Calculations on a Co substitutional on Ga in gallium aluminum phosphide Ga3AlP4 in P-43m, cubic (an ordered alloy) with r2SCAN yield a Bader charge of the Co atom (defect charge +1) of 0.43 e, a Bader charge of the Co atom (defect charge -1) of 0.60 e and a Bader charge of the Co atom (defect charge -2) of 0.42 e.
With G0W0@ωB97X-D3(BJ)//ωB97X-D3(BJ), we obtain for gaseous W(CO)5(N2) (name: pentacarbonyl(dinitrogen)tungsten) (remark: not checked against measurements) a binding energy of occupied level 13 (counted from the highest, with levels of like energy grouped) of 18.8 eV, a binding energy of occupied level 14 (counted from the highest, with levels of like energy grouped) of 19.2 eV, a binding energy of occupied level 15 (counted from the highest, with levels of like energy grouped) of 20.3 eV, a binding energy of occupied level 16 (counted from the highest, with levels of like energy grouped) of 34.6 eV and a binding energy of occupied level 17 (counted from the highest, with levels of like energy grouped) of 35.1 eV.
With ωB97M-V/SMD//B3LYP-D4 with 12 explicit outer waters, we obtain for aqueous-phase [Ce(C5H7NO4)(H2O)5]+ (square antiprismatic, doublet, ligand bound by 1 amine N and 2 carboxyl O; ligand, in any protonation state: L-glutamate) a total intrinsic atomic orbital charge on the outer waters of 0.26 e.
With r²SCAN with a full core hole, we obtain for an O atom (neighbours Ga at 1.83 Å (which has 4 O), In at 2.11 Å (6 O), In at 2.19 Å (6 O)) in amorphous In-Ga-Zn-O (In:Ga:Zn = 2:3:1) (defect-free, quenched sample 3, 1 eV broadening, energy scale calibrated to ZnO's measured peak) (remark: such values missed their lab check; a learned potential made the glass) an onset of the O K-edge absorption (where the cross-section reaches 0.25 Mb) of 531.82 eV, a centroid of the O K-edge absorption (over 528 to 548 eV) of 538.56 eV, a peak energy of the O K-edge absorption (1st of 3 peaks) of 533.6 eV, a peak energy of the O K-edge absorption (2nd of 3 peaks) of 538.4 eV and a peak energy of the O K-edge absorption (3rd of 3 peaks) of 543.2 eV.